First-principles data

Compound & Symmetry & Case & Functional & Remark & Result \\
\hline
DyEr3 & P63/mmc & (0001) surface & r²SCAN & on (0001), next to Dy and Er & energy of H2's fragments side by side in r2SCAN -2.17 eV \\
Cd2TeSe & I-42d & - & HSE & - & computed least direct gap 1.46 eV; computed band gap with spin-orbit coupling 1.25 eV \\
Ga11TiSe30 & P1 & - & r2SCAN+rVV10 & - & energy of formation -0.49 eV per atom \\
zircon-type LuVO4 & - & (100) surface, against: water & r²SCAN & - & semilocal ionisation energy 8.09 eV; semilocal electron affinity 4.76 eV \\
Rh3TlPbSe2 & R-3m & - & HSE & - & computed band gap 0.00 eV \\
Zn3Mo2O9 & P21/m & - & DD-r2SCANH with spin-orbit coupling & - & computed band gap 5.85 eV \\
Mg2Sn3O8 & P63mc & - & r2SCAN+rVV10 & - & energy of formation -2.21 eV per atom \\
TiSn(BO3)2 & R-3 & - & r2SCAN+rVV10 & - & volume 11.0 Å³ per atom \\
BaAl3Si & I4mm & (103) surface & GGA-PBEsol & - & surface energy 0.75 J/m² \\
rock-salt TiN & - & (100) surface, sites: 1 & RPA, on RPBE's structures & - & adsorption energy of H in the RPA 0.29 eV; adsorption energy of N in the RPA 1.42 eV; adsorption energy of H less that of N in the RPA -1.13 eV \\
Sc3VO6 & Ia-3 & element: O & r2SCAN+U & - & energy of a vacancy of O in a face 5.52 eV \\
Sr5CaO6 & C2/m & - & r²SCAN & - & density 4.78 g/cm³; energy above competing phases 17 meV/atom; cohesive energy 5.34 eV/atom \\